DFT results

Q: What does HISS give for a near-interface O vacancy with 2 N substituted for 2 O beside it, for amorphous HfO<sub>2</sub> on amorphous In<sub>3</sub>GaZn<sub>2</sub>O<sub>8</sub> (within non-crystalline In<sub>3</sub>GaZn<sub>2</sub>O<sub>8</sub>, 0.5 Å from interface no. 1) (remark: one site in one model; a metastable level in HSE06; the same calculation in HSE06 missed its lab check)?
A: The E<sub>t</sub> − E<sub>v</sub> (+1/0), a-In<sub>3</sub>GaZn<sub>2</sub>O<sub>8</sub> is 2.10 eV.

Task: estimate the HISS result for an O vacancy with added NH near the a-Al<sub>2</sub>O<sub>3</sub>/a-In<sub>3</sub>GaZn<sub>2</sub>O<sub>8</sub> interface (within non-crystalline In<sub>3</sub>GaZn<sub>2</sub>O<sub>8</sub>, 0.4 Å from interface no. 1) (remark: one site in one model; the glass itself may hold the carrier; includes a wider rearrangement of the stack; the same calculation in HSE06 missed its lab check).
Answer: E<sub>t</sub> − E<sub>v</sub> (+4/+3), a-In<sub>3</sub>GaZn<sub>2</sub>O<sub>8</sub> 0.67 eV